Computed values

Within r²SCAN+U, the bismuth plutonium oxide BiPuO<sub>4</sub> (I4<sub>1</sub>/amd) is found to have an absorptive part ε<sub>2</sub> of the interband dielectric function averaged from 800 to 2500 nm of 6.9.

Within r²SCAN+U+rVV10, the silver iron chloride AgFe<sub>2</sub>Cl<sub>6</sub> (C2) is found to have a calculated direct band gap of 1.07 eV.

Sc<sub>2</sub>MgIr intermetallic (P4/mmm) was studied in r²SCAN, where its spectral reflectance R(λ) at 450 nm equals 39 %, its spectral reflectance R(λ) at 550 nm equals 50 %, its spectral reflectance R(λ) at 633 nm equals 52 % and its spectral reflectance R(λ) at 650 nm equals 54 %.

C<sub>12</sub>H<sub>15</sub>NO<sub>4</sub> (P-1) was studied in r²SCAN+rVV10, where its stiffness matrix element C<sub>44</sub> equals 10.3 GPa, its stiffness matrix element C<sub>55</sub> equals 2.6 GPa, its stiffness matrix element C<sub>66</sub> equals 2.0 GPa, its stiffness matrix element C<sub>14</sub> equals 0.3 GPa, its stiffness matrix element C<sub>15</sub> equals 0.3 GPa and its stiffness matrix element C<sub>16</sub> equals 0.1 GPa.

Within HSE06, AuSb<sub>2</sub>F<sub>12</sub> (P-1) is found to have a calculated direct band gap of 3.23 eV and a calculated E<sub>gap</sub> with SO coupling of 3.06 eV.

the copper mercury aluminum selenide CuHg<sub>2</sub>AlSe<sub>4</sub> (I-4) was studied in r²SCAN+rVV10, where its valence-band hole effective mass within the ab plane equals 0.88 m0 and its m*<sub>h</sub>,∥c equals 0.84 m0.

the gadolinium bismuth vanadium oxide GdBiV<sub>2</sub>O<sub>8</sub> (I-4m2) was studied in r²SCAN, where its Gd magnetic moment equals 6.88 Bohr magnetons.

RbCaLaCl6 (P-31c) was studied in r²SCAN+rVV10, where its abs(C<sub>Q</sub>) for Ca equals 0.149 MHz, its Ca NQR frequency ν<sub>NQR</sub> (highest line) equals 0.032 MHz, its EFG V<sub>zz</sub> (La) equals 3.01 ×10²¹ V/m², its La quadrupolar asymmetry parameter η<sub>Q</sub> equals 0.00, its abs(C<sub>Q</sub>) for La equals 15.0 MHz and its La NQR frequency ν<sub>NQR</sub> (highest line) equals 3.21 MHz.

Within r²SCAN+U, the potassium lead manganese fluoride K<sub>3</sub>PbMn<sub>2</sub>F<sub>9</sub> (P-3m1) is found to have a net magnetization of 0.00 μB per atom.

CaTiW(PO<sub>4</sub>)<sub>3</sub> (Cc) was studied in r²SCAN+U, where its μ_0M_s equals 0.048 T.

Within r²SCAN, BaCuAuGe2 (I-4m2) is found to have a mean Ba Bader volume of 24.8 Å3, a mean Cu Bader volume of 16.2 Å3, a mean Au Bader volume of 24.1 Å3 and a mean Ge Bader volume of 21.2 Å3.

PtCu<sub>2</sub>Sn<sub>8</sub> intermetallic (C2/m) was studied in r²SCAN, where its average volume per atom equals 24.3 Å³ per atom.